Simulation summary

Palladium replacing gallium in AlGa$_3$P$_4$ (P-43m) (ordered phase of the alloy) was studied in r2SCAN with HSE06 band edges (remark: less sure for a partly filled d or f shell), where its transition level above valence band (+1/0) equals 0.46 eV, its transition level below conduction band (+1/0) equals 1.83 eV, its transition level above valence band (0/-1) equals 1.09 eV, its transition level below conduction band (0/-1) equals 1.20 eV, its transition level above valence band (-1/-2) equals 1.43 eV and its transition level below conduction band (-1/-2) equals 0.86 eV.

Within r2SCAN, B on Si's site next to Sc on Si's site in 4H-SiC (P63mc) (in its lowest form at each charge) (remark: its two charges lie on unlike sites or axes; not checked against measurements) is found to have a transition level above valence band (0/-1) of 0.29 eV, a pressure coefficient of the transition level's height above the valence band (0/-1) of 16 meV/GPa and a pressure coefficient of the transition level's depth below the conduction band (0/-1) of -13 meV/GPa.

Within HSE06, gold in an interstitial position in MgSe$_2$Zn (P-4m2) (ordered phase of the alloy) (remark: a lower state may be missing; spin-orbit coupling matters here, and is left out; less sure for a partly filled d or f shell; the host's gap may be too narrow; this method missed its lab check) is found to have a transition level above valence band (+1/-1) of 2.49 eV and a transition level below conduction band (+1/-1) of 0.45 eV.

Within HSE06, rhodium replacing hafnium in ferroelectric orthorhombic HfO$_2$ (remark: less sure for a partly filled d or f shell; an unsure finite-size correction; the host's gap may be too narrow) is found to have a transition level above valence band (-3/-5) of 5.02 eV and a transition level below conduction band (-3/-5) of 1.07 eV.

Experimentally, InP (F-43m) has a defect level above the valence band of 0.73 eV (for Rh, single acceptor, substitutional on cation site, hole trap, approximate, deep level transient spectroscopy). Within HSE06, rhodium replacing indium in zinc-blende InP (total magnetization (μB): 2 for q = 0, 3 for q = -1) (remark: the spin is unsure) is found to have a transition level above valence band (0/-1) of 0.79 eV and a transition level below conduction band (0/-1) of 0.56 eV.

Y on Ge's site in alpha-quartz GeO2 (P3121) (net spin 1 μB at charge +2 and 2 μB at charge +1) was studied in HSE06 (remark: it has rearranged away from the named sites; the same atoms are lower as another defect; the spin is unsure; may be a broken-symmetry spin state), where its transition level above valence band (+2/+1) equals 0.55 eV and its transition level below conduction band (+2/+1) equals 5.03 eV.

Within HSE06, gadolinium replacing tantalum in Aurivillius-phase Bi$_2$O$_9$SrTa$_2$ (Cmc2$_1$) (remark: the host's gap is unsure; 4f levels left out) is found to have a transition level above valence band (0/-2) of 1.23 eV and a transition level below conduction band (0/-2) of 2.53 eV.

The complex formed by germanium replacing gallium and lithium replacing gallium in hexagonal GaN (total magnetization (μB): 1 for q = 0, 0 for q = -1) was studied in r2SCAN (remark: this method missed its lab check), where its transition level above valence band (0/-1) equals 0.35 eV and its transition level below conduction band (0/-1) equals 2.02 eV.